Calculated properties

We ran PBEsol on r²SCAN+rVV10 geometries on rock-salt MgO with 1 Nb in place of Mg and 3 Li in place of Mg in a 16 f.u. cell (lowest arrangement found, stress-free, space group Fmm2, pseudocubic axes a ≤ b ≤ c) (remark: not checked against measurements) and found that its mean Born effective charge of Nb along a is 5.71 e, its mean Born effective charge of Nb along b is 5.56 e, its mean Born effective charge of Nb along c is 5.56 e, its mean Born effective charge of O along a is -2.06 e, its mean Born effective charge of O along b is -2.04 e and its mean Born effective charge of O along c is -2.04 e.